formula & symmetry & system & method & E$_{vac}$ − E$_F$ [eV] \\
\hline
ThSi2-type BaGe2 & I41/amd & (101) surface & r2SCAN & 2.1 \\
A15 Mo$_3$Ge (221) surface & Pm$\bar{3}$n & - & r2SCAN & 4.2 \\
Be$_4$TaHf$_3$Ge$_4$ (10$\bar{1}$4) surface & P$\bar{3}$m1 & - & r2SCAN & 4.5 \\
VGe2 & P6222 & (11-20) surface & r2SCAN & 4.2 \\
Ba$_3$GeO (110) surface & Pm$\bar{3}$m & - & r2SCAN+rVV10 & 1.8 \\
Nb$_3$ScBa$_4$O$_{12}$ (100) surface & Im$\bar{3}$m & - & r2SCAN & 1.6 \\
Ta$_3$B$_2$ (210) surface & P4/mbm & - & r2SCAN & 4.5 \\
Ti4Be2C5 & P-3m1 & (0001) surface & r2SCAN & 4.0 \\
Al$_9$Co$_2$Ba (10$\bar{1}$0) surface & P6/mmm & spin polarization neglected & r2SCAN & 3.4 \\
YB2C3 & Cmmm & (001) surface & r2SCAN & 2.9 \\
NiP2 & Pbca & (100) surface, no spin & r2SCAN & 5.2 \\
V$_2$NbSi (112) surface & P4$_2$/mmc & - & r2SCAN & 3.8 \\
MoLiN$_2$ (10$\bar{1}$4) surface & P6$_3$/mmc & - & r2SCAN & 5.0 \\
CoMn$_7$ (211) surface & Im$\bar{3}$m & - & r2SCAN & 3.5 \\
Re$_4$TiN$_3$ (0001) surface & P6$_3$/mmc & - & r2SCAN & 5.7 \\
Co$_2$P (331) surface & Fm$\bar{3}$m & spin polarization neglected & r2SCAN & 4.6 \\
MgPdSn & Pnma & (102) surface & r2SCAN & 4.3 \\
Ta4O & P2/c & (12-1) surface & PBEsol & 4.5 \\
ScSnP2 & R-3m & (10-14) surface & r2SCAN & 4.4 \\
La3PdGa3Si2 & P-62m & (30-32) surface & r2SCAN & 3.3 \\
La$_2$Sr$_3$Te$_{10}$ (112) surface & I4/mmm & - & r2SCAN+rVV10 & 4.5 \\
Cu3Au-type Cu$_3$Pt (110) surface & - & - & r2SCAN & 4.7 \\
Ir$_3$AuO$_8$ (100) surface & Cmmm & - & r2SCAN & 6.5 \\
V$_3$B$_7$ (20$\bar{2}$1) surface & P6/m & - & r2SCAN & 4.8 \\
ScB$_3$ (21$\bar{3}$1) surface & P6/mmm & - & r2SCAN & 3.6 \\
ReHf$_2$B$_2$ (211) surface & P4/mbm & - & PBEsol & 4.1 \\
TiNb2 & P-3m1 & (11-20) surface & r2SCAN+rVV10 & 4.7 \\
Fe5CoB2 & Pmmn & (111) surface & r2SCAN & 5.0 \\
NbB$_{12}$ (331) surface & Fm$\bar{3}$m & - & r2SCAN & 4.5 \\
ReHfK$_2$O$_6$ (11$\bar{2}$0) surface & R$\bar{3}$m & - & r2SCAN+rVV10 & 4.1 \\
Cu$_5$Rb$_3$Se$_5$ (100) surface & C222$_1$ & - & r2SCAN+rVV10 & 3.7 \\
YI$_2$ (107) surface & I4/mmm & - & r2SCAN+rVV10 & 3.5 \\